Task: estimate the r2SCAN+D3(BJ) result for monoclinic C6H4Br2O2Te (space group Pc) (in the C6H4Br2O2Se lattice).
Answer: hole mass (harmonic mean over directions) 1.739 m_e

Q: What does DFT-r2SCAN give for orthorhombic Ag1 F2 Li1 (space group Pmma) (remark: doubtful)?
A: The hole mass (harmonic mean over directions) is 1.808 m_e.

Task: estimate the vdW-DF result for monoclinic O4 Ru1 (space group C2/c) (-1% equibiaxial strain in (100)) (remark: doubtful).
Answer: hole mass (harmonic mean over directions) 2.503 m_e

Task: estimate the r2SCAN+rVV10 result for monoclinic Br2 Cl1 Cs2 I1 Sn1 (space group Pm).
Answer: hole mass (harmonic mean over directions) 1.763 m_e

Q: What does LAK give for monoclinic Ba2 O2 Sn1 Te2 (space group P21/m) (remark: doubtful)?
A: The hole mass (harmonic mean over directions) is 2.564 m_e.

Q: What does MVS give for SrHOF (space group P63mc) (+3% shear strain between [1-100] and [11-20]) (remark: doubtful)?
A: The hole mass (harmonic mean over directions) is 7.643 m_e.

Q: What does DFT-PBEsol give for orthorhombic Na3 Nb1 S2 Se2 (space group Cmm2) (remark: doubtful)?
A: The hole mass (harmonic mean over directions) is 4.325 m_e.

Task: estimate the DFT-r2SCAN result for trigonal Al1 In2 N3 (space group P3m1).
Answer: hole mass (harmonic mean over directions) 0.362 m_e

Task: estimate the SCAN result for monoclinic Pt1 S4 Sn1 (space group P2/m).
Answer: hole mass (harmonic mean over directions) 0.816 m_e

Q: What does DFT-r2SCAN give for Cs3LiPd2H4 (space group Amm2) (remark: doubtful)?
A: The hole mass (harmonic mean over directions) is 1.047 m_e.

Q: What does vdW-DF3-opt2 give for triclinic C12H12Cl4N2Ni (space group P-1) (remark: doubtful)?
A: The hole mass (harmonic mean over directions) is 4.481 m_e.

Q: What does DFT-HSE06 give for tetragonal Cs1 N1 Si1 (space group P4/nmm) (remark: doubtful)?
A: The hole mass (harmonic mean over directions) is 2.427 m_e.

Task: estimate the DFT-r2SCAN result for rhombohedral Cu1 F6 La1 (space group R-3m) (remark: doubtful).
Answer: hole mass (harmonic mean over directions) 1.526 m_e

Task: estimate the WC result for monoclinic N1 O1 P1 (space group Cc).
Answer: hole mass (harmonic mean over directions) 1.360 m_e

Task: estimate the DFT-PBEsol result for PbMg2Se2Te (space group Immm) (+2.25% uniaxial strain along [001]).
Answer: hole mass (harmonic mean over directions) 0.131 m_e, energy relative to the unstrained cell 3.179 meV/atom and uniaxial stress, positive in tension 1.795 GPa

Q: What does LAK give for rhombohedral Cs1 F3 Sn1 (space group R3c) (in the CsPbF3 lattice)?
A: The hole mass (harmonic mean over directions) is 1.112 m_e.

Q: What does DFT-r2SCAN give for tetragonal As1 O1 Y1 Zn1 (space group P4/nmm)?
A: The hole mass (harmonic mean over directions) is 0.372 m_e.

Q: What does HISS give for orthorhombic C1 O2 (space group Pbcn) (at 2 GPa) (remark: doubtful)?
A: The hole mass (harmonic mean over directions) is 2.452 m_e.

Q: What does optB88-vdW give for rhombohedral Cd1 La1 P1 S1 (space group R-3m) (+5.4% shear deformation between [0001] and [1-100])?
A: The hole mass (harmonic mean over directions) is 0.673 m_e.

Q: What does DFT-PBEsol give for rhombohedral Ag3 As2 Na3 (space group R-3m) (remark: doubtful: the gap is so narrow that the bands may be inverted)?
A: The hole mass (harmonic mean over directions) is 0.244 m_e.

Task: estimate the DFT-r2SCAN result for tetragonal ordered Ga0.6Al0.4As0.4Sb0.6 (space group I-4m2).
Answer: hole mass (harmonic mean over directions) 0.119 m_e, shear modulus (Hill average) 37.06 GPa, Young's modulus (Hill average) 92.51 GPa, elastic constant C11 118.5 GPa and elastic constant C12 21.91 GPa

Q: What does rev-vdW-DF2 give for triclinic Nb2 O5 (space group P-1) (at 8 GPa)?
A: The hole mass (harmonic mean over directions) is 1.046 m_e.

Task: estimate the DFT-r2SCAN result for orthorhombic ordered MgSe0.5S0.5 (space group Pmc21).
Answer: hole mass (harmonic mean over directions) 1.034 m_e and median energy of the optical transitions 7.234 eV

Task: estimate the HSE06+D3(BJ) result for C10H4Br4N2 (space group Cc) (at 4 GPa) (remark: doubtful).
Answer: hole mass (harmonic mean over directions) 2.909 m_e

Q: What does DFT-r2SCAN give for tetragonal ordered In0.8Ga0.2P (space group I-4)?
A: The hole mass (harmonic mean over directions) is 0.181 m_e, the shear modulus (Hill average) is 37.95 GPa, the Young's modulus (Hill average) is 96.77 GPa, the elastic constant C11 is 114.0 GPa and the elastic constant C12 is 45.84 GPa.

Q: What does r2SCAN+rVV10 give for CSe2 (space group Pnma)?
A: The hole mass (harmonic mean over directions) is 1.084 m_e.

Q: What does r2SCAN+rVV10 give for C10H6Cl2N2S2 (space group P-1) (at 4 GPa)?
A: The hole mass (harmonic mean over directions) is 3.197 m_e.

Q: What does MS-PBEl give for tetragonal ordered NbCoSi0.5Ge0.5 (space group P-4m2) (ε_[001] = +2.4%, uniaxial) (remark: doubtful)?
A: The hole mass (harmonic mean over directions) is 0.589 m_e.

Task: estimate the PBEsol+U+D4 result for monoclinic Ag2 Cl6 Pu1 (space group C2/m).
Answer: hole mass (harmonic mean over directions) 1.578 m_e and largest spin moment on one atom 4.087 μB

Task: estimate the DFT (LDA) result for C3H7NO2 (space group P-1) (at 2 GPa) (remark: doubtful).
Answer: hole mass (harmonic mean over directions) 3.216 m_e

Task: estimate the r2SCAN+D4 result for triclinic C18H4Cl4As4S4 (space group P-1) (ε_[001] = -3%, uniaxial) (remark: doubtful).
Answer: hole mass (harmonic mean over directions) 2.478 m_e

Task: estimate the MS-B86bl result for triclinic ordered RuAsTe0.5Se0.5 (space group P-1) (in the Fe2As2TeSe lattice) (remark: doubtful).
Answer: hole mass (harmonic mean over directions) 0.583 m_e